DFT results

Ta2O5 (space group Pmmn) / rev-vdW-DF2 / electron effective mass 0.47 m0
PbAl2HfO6 (space group R32) / DFT (LDA) / electron effective mass 0.86 m0
Pb4SSe2Te (space group C2/m) / DFT-PBE (remark: doubtful) / electron effective mass 0.12 m0
rocksalt KBr (space group Fm-3m), P = 1 GPa / PBE+D3(BJ) / electron effective mass 0.37 m0; vs experiment: KBr (Fm-3m) at ambient pressure: electron mass = 0.7 m_e (polaron mass, low temperature, cyclotron resonance)
ordered CdS0.5Se0.5 (space group P-4m2), -3.6% isotropic strain within the (001) plane / PBE+rVV10L / electron effective mass 0.07 m0
ordered Ge0.5Si0.5O2 (space group Cmmm) / DFT-PBEsol / electron effective mass 0.34 m0
Bi2Li2Se3S (space group Imm2) / DFT (LDA) / electron effective mass 0.09 m0
LiPb2O6I (space group Fm-3m), -1.5% biaxial strain in the (111) plane / AM05 / electron effective mass 0.80 m0
InLiH2F2 (space group R3m), at 2 GPa / DFT-PBEsol / electron effective mass 0.49 m0
AlScBi2O6 (space group P-6m2) / DFT-PBE / electron effective mass 0.29 m0
AlIn2Sc3N6 (space group C2/m) / DFT-PBE / electron effective mass 0.58 m0
MoW3S4Se4 (space group P3m1), -3% isotropic strain within the (0001) plane / PBE+D3(BJ) / electron effective mass 0.44 m0
AlGa2InO6 (space group Cm), +1.5% shear deformation between [001] and [010] / DFT-PBE / electron effective mass 0.25 m0
Cd2WMoO8 (space group P2), +1.2% uniaxial strain along [001] / DFT-PBEsol (remark: doubtful: the k-points may have missed a band edge, or a crossing of bands) / electron effective mass 1.60 m0
BiLiTe2 (space group R-3m) / DFT-PBE / electron effective mass 0.16 m0
ordered Sn0.5Ge0.5O2 (space group Pnc2) / DFT-PBEsol / electron effective mass 0.18 m0
ordered Hg0.25Zn0.75S (space group P3m1), +1.5% isotropic strain within the (0001) plane / DFT-PBEsol / electron effective mass 0.11 m0
HfSi4C5 (space group R3m) / GFN1-xTB (tight binding) (remark: doubtful) / electron effective mass 6.75 m0
TaLi2SbO6 (space group R-3) / DFT-PBE / electron effective mass 0.63 m0
TiZrBa2O6 (space group Pmm2), +1.6% strain applied along the [100] axis / DFT-PBEsol (remark: doubtful) / electron effective mass 0.89 m0
ZrMoO5 (space group Pm), +2% biaxial strain in the (010) plane / DFT-PBE (remark: doubtful) / electron effective mass 0.68 m0
Ba2MgB6O12 (space group R-3), at 1.5 GPa / DFT-PBE / electron effective mass 0.53 m0
CdLi2SiSe4 (space group I-4), +2.4% isotropic strain within the (001) plane / DFT-PBE / electron effective mass 0.26 m0
KSbF6 (space group P42/mcm) / DFT-PBEsol / electron effective mass 0.94 m0
MgBaSe2O7 (space group Ama2) / DFT (r2SCAN) / electron effective mass 0.80 m0
Mg4GeSnO8 (space group P2/m) / LDA+U / electron effective mass 0.31 m0
ordered Ge0.25Si0.75O2 (space group C2/m), +1% isotropic strain within the (001) plane / DFT-PBE / electron effective mass 0.41 m0
CdCs2SeSO6 (space group R3m), P = 3 GPa / DFT (LDA) / electron effective mass 0.64 m0
CaI2, nanosheet / rSCAN / electron effective mass 0.65 m0
ZrHfPb2O6 (space group P4/mmm) / DFT-PBE (remark: doubtful) / electron effective mass 0.27 m0
ordered In0.5Al0.5As (space group Pmn21) / RPBE+D3 / electron effective mass 0.06 m0
SnAl4O8 (space group C2/m) / DFT-PBEsol / electron effective mass 0.40 m0